Relaxed structures from a DFT study of an extra C atom in amorphous Ti42Si8N50

They can include metastable forms, forms that only their symmetry keeps from distorting, and reference structures, such as a clean host or a free molecule. Many lattices were held, and may come from another functional. Learned potentials proposed many of the starting structures, and made any amorphous part.

A cell of the glass with one added C atom (1 C, 60 N, 10 Si and 50 Ti atoms), relaxed in r2SCAN:
121
Lattice="10.8807 0.1885 0.086 0.1852 11.195 0.2842 0.0834 0.2838 10.9166" pbc="T T T"
N 0.913 0.772 0.096
N 8.484 1.581 0.131
Ti 6.649 4.571 0.223
Si 6.039 9.119 0.338
Ti 1.2 2.634 0.587
Ti 0.929 9.834 0.569
N 10.096 7.042 0.718
N 6.313 10.822 0.729
N 5.87 2.872 0.945
Ti 3.279 8.56 1.039
Ti 9.372 2.931 1.301
Si 4.864 6.566 1.32
N 3.858 0.83 1.53
N 8.252 4.553 1.525
N 3.129 6.595 1.609
Ti 0.956 7.009 1.6
N 5.411 8.174 1.693
N 10.074 10.383 1.719
N 2.933 3.432 1.78
Ti 9.193 8.262 2.009
Ti 8.406 11.361 1.993
N 0.176 3.142 2.258
N 1.985 9.39 2.313
N 5.322 5.408 2.428
Ti 6.87 2.932 2.575
Ti 5.863 11.009 2.725
N 8.583 1.894 2.838
Ti 3.185 4.996 2.796
N 7.586 9.555 2.778
Ti 3.982 2.133 2.938
Si 0.363 4.757 2.893
Si 8.291 5.245 3.115
N 8.042 6.928 3.13
Ti 3.294 10.623 3.079
N 10.702 7.806 3.254
Ti 0.271 9.771 3.262
Ti 6.385 8.167 3.384
N 0.353 0.514 3.701
N 5.761 1.556 3.664
Ti 10.194 2.393 3.954
N 7.111 4.364 4.064
N 9.755 4.897 4.083
N 1.636 5.204 4.097
Si 5.606 5.257 4.104
N 4.931 9.726 4.058
N 3.062 0.917 4.23
Si 8.489 9.978 4.245
Ti 7.668 1.08 4.492
N 4.308 4.108 4.45
Si 1.503 1.108 4.822
Ti 1.143 7.309 4.759
Ti 9.273 7.008 4.868
N 5.664 6.752 4.984
N 1.071 2.735 5.205
N 0.434 9.181 5.231
N 8.536 8.694 5.437
Ti 5.633 2.797 5.482
Ti 4.95 11.399 5.47
Ti 4.49 8.573 5.632
C 9.172 1.924 5.718
Ti 2.859 3.56 5.728
Ti 0.421 4.674 5.731
Ti 10.355 11.112 5.736
N 2.736 7.658 5.812
Ti 8.43 4.081 5.884
N 6.518 0.915 6.127
N 8.111 6.143 6.25
N 1.106 0.301 6.346
N 10.871 6.769 6.298
Si 6.559 6.893 6.506
Ti 1.961 9.416 6.453
N 6.668 3.882 6.576
Ti 7.495 10.046 6.59
N 4.071 2.116 6.681
N 6.129 8.578 6.802
N 3.855 10.072 6.812
Ti 10.774 2.305 6.934
Ti 10.158 8.619 6.932
N 2.209 4.629 7.203
Ti 2.923 0.534 7.362
Ti 8.28 1.053 7.446
N 9.375 10.45 7.442
N 10.139 4.124 7.454
Ti 1.819 6.719 7.628
Ti 9.563 6.029 7.755
Ti 5.636 1.289 7.918
N 1.072 8.674 8.044
N 6.092 6.311 8.069
Ti 5.29 9.724 8.319
Ti 6.625 4.281 8.425
Ti 0.282 10.632 8.381
Ti 3.554 3.229 8.467
N 8.973 7.88 8.506
N 10.021 1.49 8.61
N 6.957 10.724 8.574
N 7.226 2.292 8.696
N 3.417 7.146 8.73
Ti 0.855 4.207 8.868
N 0.328 6.026 9.112
Si 4.759 6.212 9.18
Ti 9.005 3.131 9.32
Ti 2.752 8.983 9.309
Ti 8.563 9.627 9.264
N 4.828 4.47 9.386
N 8.201 5.094 9.475
Ti 7.452 7.023 9.529
Si 1.904 0.509 9.562
N 4.733 1.875 9.675
Ti 10.995 8.127 9.842
N 2.343 3.507 9.968
N 10.269 10.017 10.153
N 4.639 9.449 10.276
Ti 10.025 0.758 10.463
Ti 6.631 1.763 10.554
N 10.572 3.852 10.581
N 7.507 8.678 10.629
Ti 9.701 5.642 10.734
N 5.608 6.537 10.691
N 1.73 8.333 10.859
Ti 4.126 3.232 10.998
Ti 4.348 11.446 10.975

A cell of the glass with one added C atom (1 C, 60 N, 10 Si and 50 Ti atoms), relaxed in r2SCAN:
121
Lattice="11.0318 0.0463 0.2321 0.0464 11.0283 -0.0141 0.2326 -0.0146 11.0968" pbc="T T T"
N 0.068 1.114 0.113
C 10.458 4.492 0.261
Ti 2.141 1.468 0.35
N 0.865 9.154 0.389
N 4.414 1.512 0.529
Ti 2.824 9.517 0.473
Ti 6.649 1.575 0.985
Ti 6.109 5.143 0.962
N 7.917 5.27 1.029
N 8.57 2.131 1.343
N 1.885 6.036 1.337
Si 9.482 5.69 1.459
N 9.736 7.506 1.451
Si 5.8 8.249 1.534
Ti 10.606 2.631 1.698
N 1.621 2.992 1.68
Ti 2.912 4.326 1.674
Ti 0.27 10.724 1.736
N 4.155 8.877 1.789
N 9.264 10.312 1.833
N 2.349 0.084 1.898
N 5.324 6.571 2.071
Ti 0.77 7.874 2.076
Ti 3.407 7.071 2.26
Ti 4.297 0.625 2.418
Si 8.824 8.739 2.39
N 5.733 3.902 2.6
N 7.063 8.634 2.714
N 6.332 0.889 2.78
Ti 8.686 0.907 2.984
Ti 1.781 1.703 3.146
N 0.58 9.403 3.197
N 10.751 1.32 3.361
Ti 2.712 9.531 3.39
Si 9.947 4.784 3.488
N 3.258 5.005 3.512
N 3.768 1.992 3.674
Ti 5.234 5.313 3.787
N 2.608 7.633 3.881
Ti 5.7 2.584 4.025
N 4.399 10.319 3.994
N 9.084 8.15 4.064
Si 8.235 3.445 4.286
Si 7.357 7.892 4.27
Ti 6.293 10.69 4.342
Si 10.278 6.863 4.439
Ti 1.795 5.878 4.464
Ti 0.622 10.888 4.519
N 8.203 0.21 4.674
N 6.582 6.448 4.739
Ti 3.011 3.351 5.005
N 0.948 4.083 5.012
N 1.724 1.552 5.3
Ti 3.527 0.528 5.392
N 2.084 9.832 5.448
N 5.042 3.981 5.494
N 6.942 9.027 5.539
N 5.719 0.982 5.704
Ti 10.87 2.519 5.662
N 8.856 3.311 5.95
Ti 8.857 9.934 5.936
Ti 3.007 8.123 6.026
Ti 7.659 1.536 6.136
N 10.421 0.15 6.188
Ti 6.985 4.611 6.202
N 2.299 6.244 6.303
Ti 6.148 7.331 6.493
Si 9.809 6.885 6.713
Ti 1.084 4.471 6.909
Ti 4.023 5.279 6.898
N 8.155 6.42 6.947
Ti 0.703 9.653 6.934
Ti 4.896 2.456 7.015
N 2.935 3.563 7.132
N 4.655 8.611 7.096
N 9.971 8.587 7.088
Ti 6.294 9.982 7.314
N 3.606 0.764 7.421
Ti 1.869 1.758 7.471
N 8.135 10.94 7.552
N 11.006 2.722 7.69
N 6.912 2.796 7.653
N 5.856 5.713 7.652
N 10.883 5.977 7.725
Ti 9.02 3.307 7.938
N 2.056 8.57 7.882
N 0.932 0.102 8.095
Ti 10.011 0.711 8.098
Ti 1.699 6.747 8.273
Ti 3.665 9.691 8.478
N 6.852 8.506 8.694
Ti 8.853 9.075 8.676
N 3.384 5.931 8.808
Ti 7.648 6.519 8.853
N 5.541 10.95 8.888
Ti 7.269 1.113 8.985
Ti 6.421 4.203 9.036
Ti 4.935 7.004 9.147
N 4.711 3.07 9.245
Ti 2.955 4.031 9.231
N 8.433 4.711 9.251
Ti 4.009 1.178 9.363
N 2.108 2.262 9.495
Ti 10.192 5.66 9.513
N 9.169 1.993 9.582
N 9.23 7.377 9.628
N 10.052 10.033 9.823
Ti 11.227 2.766 9.887
N 0.771 6.733 10.042
Ti 0.894 10.626 9.978
N 4.342 8.674 10.056
N 6.028 5.941 10.229
Ti 6.158 9.58 10.182
N 2.88 10.844 10.152
Ti 10.587 8.221 10.801
N 7.299 0.144 10.854
N 6.628 3.253 10.943
Si 4.868 3.101 11.033
Ti 8.643 3.606 11.008
Si 1.347 5.332 10.957
Ti 9.327 0.546 11.061

A cell of the glass after its guest was taken out (60 N, 10 Si and 50 Ti atoms), relaxed in r2SCAN:
120
Lattice="11.0318 0.0463 0.2321 0.0464 11.0283 -0.0141 0.2326 -0.0146 11.0968" pbc="T T T"
N 0.054 0.984 0.088
Si 1.018 5.588 0.052
Ti 2.128 1.455 0.296
N 4.401 1.558 0.501
N 0.877 9.114 0.484
Ti 2.845 9.513 0.542
N 8.274 5.169 0.669
Ti 6.335 5.106 0.938
Ti 6.611 1.565 0.959
N 8.576 2.081 1.286
Si 9.668 5.787 1.418
N 1.894 6.192 1.455
Si 5.849 8.247 1.524
N 1.55 3.014 1.598
Ti 2.841 4.386 1.552
N 9.733 7.571 1.642
Ti 10.614 2.514 1.683
Ti 0.278 10.725 1.746
N 4.21 8.892 1.831
N 2.365 0.089 1.884
N 9.248 10.319 1.886
N 5.441 6.547 2.011
Ti 0.8 7.91 2.199
Ti 3.489 7.091 2.322
Ti 4.313 0.649 2.364
Si 8.821 8.776 2.525
N 5.974 3.892 2.559
N 6.35 0.853 2.756
N 7.066 8.631 2.758
Ti 8.574 0.916 2.974
Ti 1.825 1.731 3.068
N 10.745 1.354 3.345
N 0.578 9.472 3.267
N 3.358 5.092 3.41
Ti 2.729 9.593 3.409
Si 9.854 4.756 3.464
N 3.773 2.064 3.566
Ti 5.322 5.27 3.681
N 2.646 7.728 3.925
Ti 5.662 2.571 4.037
N 4.377 10.365 4.015
Si 8.128 3.449 4.186
N 9.048 8.162 4.211
Si 7.291 7.882 4.312
Ti 6.273 10.696 4.34
Ti 1.956 5.983 4.494
Si 10.268 6.824 4.509
Ti 0.638 10.965 4.544
N 8.189 0.183 4.699
N 6.57 6.43 4.822
Ti 3.009 3.442 4.926
N 0.982 4.294 4.944
N 1.683 1.675 5.183
Ti 3.53 0.621 5.347
Ti 10.844 2.792 5.357
N 5.014 4.029 5.46
N 6.847 9.05 5.52
N 2.068 9.946 5.527
N 5.68 1.062 5.632
N 8.76 3.401 5.864
Ti 8.813 9.833 5.912
Ti 7.623 1.581 6.045
Ti 6.937 4.774 6.114
Ti 2.966 8.29 6.143
N 10.422 11.055 6.126
N 2.391 6.365 6.333
Ti 6.416 7.391 6.711
Si 9.869 6.854 6.813
Ti 1.056 4.53 6.893
Ti 4.902 2.495 6.955
Ti 3.964 5.255 6.955
N 8.202 6.456 7.039
Ti 0.66 9.79 7.028
N 2.888 3.61 7.113
N 10.052 8.57 7.143
N 4.624 8.5 7.156
N 3.587 0.861 7.348
Ti 1.857 1.824 7.339
Ti 6.247 9.862 7.354
N 10.998 2.849 7.455
N 8.049 10.84 7.536
N 6.885 2.7 7.641
N 5.827 5.651 7.657
Ti 9.016 3.243 7.81
Ti 9.796 0.696 7.872
N 10.911 5.956 7.873
N 2.006 8.7 7.982
N 0.692 0.377 8.248
Ti 1.682 6.811 8.329
N 6.85 8.376 8.713
Ti 8.869 8.971 8.7
Ti 3.728 9.602 8.69
N 3.35 5.932 8.86
N 5.446 10.848 8.912
Ti 7.197 1.001 8.986
Ti 6.423 4.119 8.978
Ti 7.698 6.426 9.015
N 8.474 4.587 9.125
N 4.65 3.134 9.208
Ti 4.97 6.922 9.181
Ti 3.966 1.213 9.273
Ti 2.839 4.055 9.361
N 9.137 1.833 9.479
N 2.147 2.253 9.453
Ti 11.221 2.22 9.675
N 9.25 7.301 9.726
Ti 10.199 5.558 9.766
N 10.033 9.881 9.92
Ti 0.908 10.459 9.996
N 0.868 6.867 10.055
N 2.865 10.816 10.129
N 6.105 5.868 10.242
N 4.347 8.561 10.152
Ti 6.215 9.51 10.21
Ti 8.607 3.361 10.812
N 7.26 0.074 10.874
N 6.639 3.197 10.854
Ti 10.537 8.166 10.926
Si 4.846 3.16 11.004
Ti 9.279 0.389 11.096

A cell of the glass with one added C atom (1 C, 60 N, 10 Si and 50 Ti atoms), relaxed in r2SCAN:
121
Lattice="10.9199 -0.0631 -0.1661 -0.0587 11.1016 -0.22 -0.1709 -0.229 10.987" pbc="T T T"
N 7.607 5.754 -0.007
Ti 1.043 6.572 0.138
N 8.073 8.781 0.105
Ti 0.595 3.594 0.156
Ti 9.34 10.29 0.327
N 6.552 0.367 0.419
N 10.148 6.676 0.682
N 4.301 9.394 0.789
Ti 3.284 5.032 0.913
N 0.263 9.944 0.926
Ti 7.547 3.884 1.036
Ti 6.346 9.572 0.957
Ti 2.064 0.029 1.178
N 9.681 3.706 1.17
Ti 5.915 5.946 1.166
Ti 8.341 7.176 1.209
N 4.856 3.526 1.27
N 2.133 7.858 1.341
N 9.437 0.769 1.539
N 1.335 5.068 1.545
N 3.888 0.824 1.617
Ti 2.978 2.526 1.651
N 6.339 7.726 1.91
Ti 5.748 1.457 1.98
Ti 4.149 7.794 1.953
N 1.253 1.692 2.082
Si 0.991 8.844 2.133
Si 9.37 2.344 2.156
Ti 10.442 5.296 2.195
N 7.667 2.308 2.497
N 6.82 4.853 2.587
N 4.053 5.87 2.62
Ti 4.11 10.395 2.731
C 6.14 10.679 2.79
N 1.845 10.16 2.946
Ti 0.089 0.347 2.951
Ti 8.1 0.23 3.117
Ti 4.959 4.125 3.159
N 9.338 6.881 3.283
Ti 2.16 5.18 3.364
N 9.383 10.015 3.426
N 3.043 3.376 3.491
Si 10.167 8.46 3.546
N 10.082 2.065 3.71
N 4.277 8.574 3.739
Ti 6.31 8.787 3.696
N 5.557 2.358 3.958
Ti 7.761 5.749 3.991
Ti 1.245 2.601 4.094
Si 7.306 2.781 4.187
N 0.398 4.542 4.249
Ti 4.342 6.685 4.535
N 6.423 6.975 4.639
Si 2.112 10.627 4.608
N 3.765 0.162 4.813
Ti 5.802 0.504 4.893
N 2.134 6.392 4.888
N 7.726 1.161 4.966
Ti 10.704 6.376 4.984
N 0.8 0.532 5.107
Ti 9.829 3.564 5.176
Ti 9.63 0.609 5.308
Ti 4.124 2.759 5.432
N 4.781 4.652 5.548
N 6.363 9.731 5.623
Ti 4.253 9.372 5.655
N 2.228 2.849 5.885
Si 6.594 4.463 5.917
N 2.125 9.454 5.916
Ti 1.446 4.62 6.15
Ti 0.029 9.425 6.342
Ti 2.297 7.416 6.431
N 4.343 7.509 6.439
Ti 6.303 7.645 6.436
N 9.116 10.18 6.418
N 5.326 1.727 6.638
N 10.463 4.933 6.642
N 0.242 7.651 6.74
Ti 1.082 1.602 6.839
N 9.895 2.001 6.75
Ti 7.709 2.273 6.822
Si 7.456 10.196 6.939
Ti 8.541 5.419 7.226
Ti 4.439 5.694 7.261
N 6.516 5.776 7.357
N 2.269 5.77 7.58
N 4.46 10.198 7.599
Si 4.476 0.871 7.831
N 2.752 1.064 7.817
Ti 2.431 10.273 7.863
N 0.524 10.798 7.939
N 7.563 0.595 8.092
N 6.886 8.902 8.075
Ti 10.309 3.359 8.229
Ti 9.744 0.484 8.3
Ti 0.256 6.383 8.29
N 8.448 3.993 8.546
N 9.208 6.689 8.645
Si 5.257 9.163 8.834
N 4.487 4.557 8.944
Ti 2.336 4.505 9.14
N 4.404 7.664 9.149
Ti 8.368 8.339 9.236
Ti 6.616 4.705 9.288
N 9.384 9.973 9.408
N 4.829 1.244 9.465
Ti 1.627 1.308 9.631
N 10.685 1.874 9.627
N 0.941 7.803 9.631
N 0.272 4.824 9.747
Ti 0.438 9.617 9.742
Ti 6.726 1.126 9.843
Si 4.462 6.144 10.002
N 2.318 10.382 9.963
Ti 9.237 5.332 10.092
N 6.669 2.97 10.297
Ti 4.596 3.053 10.287
N 2.759 6.012 10.36
Ti 2.796 8.272 10.419
N 2.433 3.008 10.667
Ti 4.328 -0.254 10.82
